Crystal  Space group  Method  Remark  Bulk over shear modulus  Longitudinal sound speed [km/s]  Transverse sound speed [km/s]  Mean sound speed [km/s]  Debye temperature [K]  Minimum lattice thermal conductivity [W/(m K)]
Zr2CoS4  Cm  r²SCAN  -  1.80  5.16  2.91  3.24  359  0.85
Ti2S3  P-31c  r²SCAN  metallic, and in good metals electrons carry most of the heat  1.36  6.84  4.17  4.60  526  1.2
VCrSe4  P-6m2  r²SCAN+rVV10  -  1.71  3.56  2.04  2.27  247  0.57
WTi3Bi6O18  P1  r²SCAN  -  1.41  4.09  2.47  2.73  344  0.90
Rh3AgZn4  P4/mmm  r²SCAN  metallic, and in good metals electrons carry most of the heat  2.34  5.12  2.67  2.99  372  1.0
CaFeNiP2  I-4m2  r²SCAN  metallic, and in good metals electrons carry most of the heat  1.10  5.57  3.57  3.92  475  1.2
BaMn2P2O8  R-3  r²SCAN+U  -  1.73  5.38  3.07  3.41  436  1.2
ZnFeSc2C  P4/mmm  r²SCAN  metallic, and in good metals electrons carry most of the heat  1.46  6.68  3.99  4.42  530  1.3
Ta3Sb  Pm-3n  r²SCAN  metallic, and in good metals electrons carry most of the heat  2.18  4.62  2.47  2.75  311  0.77
AlCd2AgS4  I-42m  r²SCAN  -  3.41  4.53  2.08  2.35  245  0.59
C7H5CuN6S  P2_1/c  r²SCAN+rVV10  -  3.36  3.97  1.83  2.06  277  0.86
Cs2Hg3I8·H2O  Cm  r²SCAN+rVV10  -  2.20  1.92  1.02  1.14  103  0.20
BaMgGa2Sn2  P-3m1  r²SCAN  metallic, and in good metals electrons carry most of the heat  1.89  3.51  1.95  2.17  216  0.46
Ag6Mo2O7ClF3  P3m1  r²SCAN  -  8.03  3.65  1.19  1.36  164  0.55
Al8Fe4Tb  I4/mmm  r²SCAN  metallic, and in good metals electrons carry most of the heat  1.34  6.74  4.13  4.55  555  1.4
ScRbS2  R-3m  r²SCAN  -  1.59  5.38  3.14  3.49  358  0.77